rutile SnO2, Ta interstitial (Ta_i), with the pure elements as reservoirs by r²SCAN with HSE06 band edges (remark: a lower state may be missing; an unsure finite-size correction; not checked against measurements) => defect formation energy E^f for a mid-gap Fermi level -4.03 eV, ground-state defect charge for E_F − E_V = E_g/2 5 e
rhombohedral NbLiO3 (R3c), Ga-for-Li substitution (GaLi), with the pure elements as reservoirs by HSE (remark: not checked against measurements) => defect formation energy E^f for a mid-gap Fermi level -0.35 eV, ground-state defect charge for E_F − E_V = E_g/2 2 e, E_form at the VBM (q = +2) -5.58 eV, E_form at the VBM (q = +1) -0.99 eV
GaSb, Sn-for-Ga substitution (SnGa), with the pure elements as reservoirs by HSE (remark: an unsure finite-size correction; not checked against measurements) => defect formation energy E^f for a mid-gap Fermi level 0.89 eV, ground-state defect charge for E_F − E_V = E_g/2 1 e, E_form at the VBM (q = +1) 0.45 eV
AlN, H-for-N substitution (HN), with the pure elements as reservoirs by rev-vdW-DF2 with HSE06 band edges (remark: not checked against measurements) => defect formation energy E^f for a mid-gap Fermi level 5.28 eV, ground-state defect charge for E_F − E_V = E_g/2 2 e
α-Ga2O3 (R-3c), H on O's site, with the pure elements as reservoirs by HSE (remark: not checked against measurements) => defect formation energy E^f for a mid-gap Fermi level 2.96 eV, ground-state defect charge for E_F − E_V = E_g/2 1 e, E_form at the VBM (q = +1) 0.64 eV
GaAs, Sb-for-As substitution (SbAs), with the pure elements as reservoirs by rev-vdW-DF2 with HSE06 band edges (remark: not checked against measurements) => defect formation energy E^f for a mid-gap Fermi level 0.77 eV, ground-state defect charge for E_F − E_V = E_g/2 0.00 e
c-BN, Mg-for-B substitution (MgB), with the pure elements as reservoirs by rev-vdW-DF2 with HSE06 band edges (remark: not converged with the cell's size; not checked against measurements) => defect formation energy E^f for a mid-gap Fermi level 5.33 eV, ground-state defect charge for E_F − E_V = E_g/2 -1 e
zinc-blende InP (F-43m), interstitial Li, with the pure elements as reservoirs by rev-vdW-DF2 with HSE06 band edges (remark: a lower state may be missing; not checked against measurements) => defect formation energy E^f for a mid-gap Fermi level -0.81 eV, ground-state defect charge for E_F − E_V = E_g/2 1 e
MgO, Na interstitial (Na_i), with the pure elements as reservoirs by HSE (remark: a lower state may be missing; not checked against measurements) => defect formation energy E^f for a mid-gap Fermi level 6.47 eV, ground-state defect charge for E_F − E_V = E_g/2 1 e, E_form at the VBM (q = +1) 3.20 eV
Si, substitutional Ce (CeSi), with the pure elements as reservoirs by HSE (remark: not converged with the cell's size; a hybrid suits this metal reservoir poorly; not checked against measurements) => defect formation energy E^f for a mid-gap Fermi level 1.80 eV, ground-state defect charge for E_F − E_V = E_g/2 1 e, E_form at the VBM (q = +1) 1.23 eV, E_form at the VBM (q = 0) 1.85 eV
wurtzite BeO (P63mc), vanadium-for-Be substitution, with the pure elements as reservoirs by HSE (remark: a hybrid suits this metal reservoir poorly; not checked against measurements) => defect formation energy E^f for a mid-gap Fermi level 3.39 eV, ground-state defect charge for E_F − E_V = E_g/2 1 e, E_form at the VBM (q = +3) -3.83 eV, E_form at the VBM (q = +2) -3.31 eV, E_form at the VBM (q = +1) -1.40 eV, E_form at the VBM (q = 0) 3.84 eV
wurtzite CdS (P63mc), Ag-for-Cd substitution (AgCd), with the pure elements as reservoirs by rev-vdW-DF2 with HSE06 band edges (remark: not checked against measurements) => defect formation energy E^f for a mid-gap Fermi level 1.88 eV, ground-state defect charge for E_F − E_V = E_g/2 -1 e
2H-MoTe2 (P63/mmc), Y-for-Mo substitution (YMo), with the pure elements as reservoirs by HSE (remark: a hybrid suits this metal reservoir poorly; not checked against measurements) => defect formation energy E^f for a mid-gap Fermi level -0.90 eV, ground-state defect charge for E_F − E_V = E_g/2 -1 e, E_form at the VBM (q = 0) -0.71 eV, E_form at the VBM (q = -1) -0.30 eV, E_form at the VBM (q = -2) 0.45 eV, E_form at the VBM (q = -3) 1.60 eV
alpha-Si3N4 (P31c), C on N's site, on the 2a site with 3 Si neighbours at a mean 1.73 Å, with the pure elements as reservoirs by r²SCAN with HSE06 band edges (remark: not checked against measurements) => defect formation energy E^f for a mid-gap Fermi level 3.07 eV, ground-state defect charge for E_F − E_V = E_g/2 -1 e
ZnSe, Ta interstitial (Ta_i), with the pure elements as reservoirs by rev-vdW-DF2 with HSE06 band edges (remark: a lower state may be missing; not checked against measurements) => defect formation energy E^f for a mid-gap Fermi level 3.85 eV, ground-state defect charge for E_F − E_V = E_g/2 2 e
Al2MgO4 spinel (Fd-3m), Hf-for-Mg substitution (HfMg), with the pure elements as reservoirs by r²SCAN with HSE06 band edges (remark: not checked against measurements) => defect formation energy E^f for a mid-gap Fermi level -0.02 eV, ground-state defect charge for E_F − E_V = E_g/2 2 e
hexagonal La2O3, K interstitial (K_i), with the pure elements as reservoirs by r²SCAN with HSE06 band edges (remark: a lower state may be missing; not checked against measurements) => defect formation energy E^f for a mid-gap Fermi level 2.11 eV, ground-state defect charge for E_F − E_V = E_g/2 1 e
4H-SiC (P63mc), Ag-for-Si substitution (AgSi), on the 2b site with 4 C neighbours at a mean 1.89 Å, with the pure elements as reservoirs by r²SCAN with HSE06 band edges (remark: not converged with the cell's size; not checked against measurements) => defect formation energy E^f for a mid-gap Fermi level 6.78 eV, ground-state defect charge for E_F − E_V = E_g/2 0.00 e
cubic BAs, Si interstitial (Si_i), with the pure elements as reservoirs by HSE (remark: a lower state may be missing; not checked against measurements) => defect formation energy E^f for a mid-gap Fermi level 7.94 eV, ground-state defect charge for E_F − E_V = E_g/2 0.00 e, E_form at the VBM (q = +2) 6.15 eV, E_form at the VBM (q = 0) 7.94 eV, E_form at the VBM (q = -1) 9.46 eV
AlSb, F-for-Sb substitution (FSb), with the pure elements as reservoirs by HSE (remark: not checked against measurements) => defect formation energy E^f for a mid-gap Fermi level -1.28 eV, ground-state defect charge for E_F − E_V = E_g/2 0.00 e, E_form at the VBM (q = +2) -2.08 eV, E_form at the VBM (q = 0) -1.28 eV, E_form at the VBM (q = -2) 0.87 eV
GaN, Ba-for-Ga substitution (BaGa), with the pure elements as reservoirs by rev-vdW-DF2 with HSE06 band edges (remark: not converged with the cell's size; not checked against measurements) => defect formation energy E^f for a mid-gap Fermi level 3.97 eV, ground-state defect charge for E_F − E_V = E_g/2 -1 e
tetragonal TiPbO3, C interstitial (C_i), with the pure elements as reservoirs by HSE (remark: a lower state may be missing; not checked against measurements) => defect formation energy E^f for a mid-gap Fermi level 2.30 eV, ground-state defect charge for E_F − E_V = E_g/2 4 e, E_form at the VBM (q = +4) -3.99 eV, E_form at the VBM (q = 0) 4.94 eV, E_form at the VBM (q = -1) 7.20 eV, E_form at the VBM (q = -2) 9.72 eV
ZnO, Ga-for-Zn substitution (GaZn), with the pure elements as reservoirs by rev-vdW-DF2 with HSE06 band edges (remark: not checked against measurements) => defect formation energy E^f for a mid-gap Fermi level -1.79 eV, ground-state defect charge for E_F − E_V = E_g/2 1 e
zinc-blende GaP (F-43m), Si on Ga's site, with the pure elements as reservoirs by HSE (remark: not checked against measurements) => defect formation energy E^f for a mid-gap Fermi level 0.95 eV, ground-state defect charge for E_F − E_V = E_g/2 1 e, E_form at the VBM (q = +1) -0.17 eV
ordered Ge0.25Si0.75 (P-4m2), C-for-Si substitution (CSi), an ordered alloy, on the 1c site with 4 Si neighbours at a mean 2.36 Å, with the pure elements as reservoirs by rev-vdW-DF2 with HSE06 band edges (remark: not checked against measurements) => defect formation energy E^f for a mid-gap Fermi level 1.27 eV, ground-state defect charge for E_F − E_V = E_g/2 0.00 e
monoclinic As2Te3, H-for-Te substitution (HTe), on the 4i site with 3 As neighbours at a mean 2.80 Å, with the pure elements as reservoirs by rev-vdW-DF2 with HSE06 band edges (remark: a lower state may be missing; not checked against measurements) => defect formation energy E^f for a mid-gap Fermi level 0.99 eV, ground-state defect charge for E_F − E_V = E_g/2 1 e
bixbyite In2O3 (Ia-3), Ge-for-In substitution (GeIn), on the 8a site with 6 O neighbours at a mean 2.18 Å, with the pure elements as reservoirs by rev-vdW-DF2 with HSE06 band edges (remark: not checked against measurements) => defect formation energy E^f for a mid-gap Fermi level -1.12 eV, ground-state defect charge for E_F − E_V = E_g/2 1 e
α-GeSe (Pnma), Cl on Se's site, with the pure elements as reservoirs by rev-vdW-DF2 with HSE06 band edges (remark: not checked against measurements) => defect formation energy E^f for a mid-gap Fermi level -0.34 eV, ground-state defect charge for E_F − E_V = E_g/2 1 e
ordered Hf0.5Zr0.5O2 (P-1), C interstitial (C_i), an ordered alloy, with the pure elements as reservoirs by HSE (remark: a lower state may be missing; not checked against measurements) => defect formation energy E^f for a mid-gap Fermi level 3.99 eV, ground-state defect charge for E_F − E_V = E_g/2 2 e, E_form at the VBM (q = +4) -6.13 eV, E_form at the VBM (q = +2) -1.46 eV, E_form at the VBM (q = +1) 2.15 eV, E_form at the VBM (q = 0) 5.77 eV
rhombohedral Sb2Te3, Sn-for-Te substitution (SnTe), on the 6c site with 3 Sb neighbours at a mean 3.00 Å, with the pure elements as reservoirs by HSE (remark: an unsure finite-size correction; a lower state may be missing; not checked against measurements) => defect formation energy E^f for a mid-gap Fermi level 0.52 eV, ground-state defect charge for E_F − E_V = E_g/2 -2 e, E_form at the VBM (q = -1) 0.94 eV, E_form at the VBM (q = -2) 0.95 eV
rhombohedral GeTe, Ni-for-Ge substitution (NiGe), with the pure elements as reservoirs by rev-vdW-DF2 with HSE06 band edges (remark: not checked against measurements) => defect formation energy E^f for a mid-gap Fermi level 0.35 eV, ground-state defect charge for E_F − E_V = E_g/2 -2 e
GaInZnO4 (R3m), Zr-for-Ga substitution (ZrGa), with the pure elements as reservoirs by rev-vdW-DF2 with HSE06 band edges (remark: not checked against measurements) => defect formation energy E^f for a mid-gap Fermi level -4.37 eV, ground-state defect charge for E_F − E_V = E_g/2 1 e